Computed values

Cs2KGaOS2 (space group P21/c)
functional: r2SCAN meta-GGA
shear modulus: 11 GPa
Young's modulus: 27 GPa

V₂BeSi₃ (space group C222₁, No. 20)
functional: r2SCAN meta-GGA
shear modulus: 125 GPa
Young's modulus: 303 GPa

Rb11Bi5O12 (space group Cm)
functional: r2SCAN+rVV10
shear modulus: 14 GPa
Young's modulus: 35 GPa

NaSrBr₃ (space group R3c, No. 161)
functional: r2SCAN meta-GGA
shear modulus: 8 GPa
Young's modulus: 20 GPa

Co₂GaRh₃S₈ (space group R3̄m, No. 166)
functional: r2SCAN+rVV10
shear modulus: 51 GPa
Young's modulus: 133 GPa

Cs₂CdSiO₄ (space group Pca2₁, No. 29)
functional: r2SCAN+rVV10
shear modulus: 21 GPa
Young's modulus: 56 GPa

gamma′-Cu₃Al
functional: r2SCAN meta-GGA
shear modulus: 53 GPa
Young's modulus: 143 GPa
lab value: Cu3Al (bcc, Im-3m): Young's modulus = 81.4 GPa (polycrystal, 873 K)

VWO₄ (space group Pc, No. 7)
functional: r2SCAN+U+rVV10
shear modulus: 87 GPa
Young's modulus: 230 GPa

CaAs2O6 (space group P-31m)
functional: r2SCAN+rVV10
shear modulus: 75 GPa
Young's modulus: 190 GPa

MgCd₄Ge₂Te₄Se₃ (space group P3m1, No. 156)
functional: r2SCAN meta-GGA
shear modulus: 17 GPa
Young's modulus: 44 GPa

Ni2GeO4 (space group Fd-3m)
functional: r2SCAN meta-GGA
shear modulus: 89 GPa
Young's modulus: 233 GPa

ZrNb₂WO₁₀ (space group P1, No. 1)
functional: r2SCAN meta-GGA
shear modulus: 36 GPa
Young's modulus: 98 GPa

CuCoO₂ (space group P4₂/mmc, No. 131)
functional: r2SCAN+U
shear modulus: 28 GPa
Young's modulus: 79 GPa

Ti₃NbB₃O₁₃ (space group R3, No. 146)
functional: r2SCAN meta-GGA
shear modulus: 74 GPa
Young's modulus: 192 GPa

ZnIn₂SnP₄ (space group Pmn2₁, No. 31)
functional: r2SCAN+rVV10
shear modulus: 38 GPa
Young's modulus: 96 GPa

Mg2In (space group P-62m)
functional: r2SCAN meta-GGA
shear modulus: 18 GPa
Young's modulus: 47 GPa

MgAl2SiP4 (space group I-4)
functional: r2SCAN+rVV10
shear modulus: 44 GPa
Young's modulus: 114 GPa

BiB₃O₆ (space group Pna2₁, No. 33)
functional: r2SCAN meta-GGA
shear modulus: 113 GPa
Young's modulus: 270 GPa

ZrSn₂O₆ (space group Cmmm, No. 65)
functional: r2SCAN meta-GGA
shear modulus: 98 GPa
Young's modulus: 253 GPa

Nb₂GaC MAX phase (space group P6₃/mmc, No. 194)
functional: r2SCAN meta-GGA
shear modulus: 112 GPa
Young's modulus: 280 GPa

BaSnO2 (space group Cc)
functional: r2SCAN meta-GGA
shear modulus: 25 GPa
Young's modulus: 66 GPa

BaLu₂O₄ (space group Cmcm, No. 63)
functional: r2SCAN meta-GGA
shear modulus: 66 GPa
Young's modulus: 170 GPa

Sc₂RuSi (space group Fm3̄m, No. 225)
functional: r2SCAN meta-GGA
shear modulus: 45 GPa
Young's modulus: 122 GPa

Cs₃ScSi₂O₆F₂ (space group P3̄m1, No. 164)
functional: r2SCAN meta-GGA
shear modulus: 27 GPa
Young's modulus: 72 GPa

Ag (space group Cmcm)
functional: r2SCAN meta-GGA
shear modulus: 23 GPa
Young's modulus: 65 GPa
lab value: Ag (Fm-3m): Young's modulus = 79 GPa (polycrystal, 291 K, worked, static or longitudinal vibrations); Ag (fcc, Fm-3m): shear modulus = 29 GPa

Ca₃CdO₄ (space group Pm3̄m, No. 221)
functional: r2SCAN meta-GGA
shear modulus: 76 GPa
Young's modulus: 189 GPa

ScMgRuSb (space group F4̄3m, No. 216)
functional: r2SCAN meta-GGA
shear modulus: 25 GPa
Young's modulus: 70 GPa

Ni₂RhIr₂ (space group C2/m, No. 12)
functional: r2SCAN meta-GGA
shear modulus: 146 GPa
Young's modulus: 373 GPa

Cs₂K₂PdPtC₄ (space group P4₁2₁2, No. 92)
functional: r2SCAN meta-GGA
shear modulus: 14 GPa
Young's modulus: 38 GPa

skutterudite Sn3Ir2Te3 (space group R-3)
functional: r2SCAN meta-GGA
shear modulus: 58 GPa
Young's modulus: 144 GPa

Li₁₆Cu₅Al₁₁ (space group P4̄m2, No. 115)
functional: r2SCAN meta-GGA
shear modulus: 43 GPa
Young's modulus: 102 GPa

B2SeS (space group P-3m1)
functional: r2SCAN+D4
shear modulus: 36 GPa
Young's modulus: 88 GPa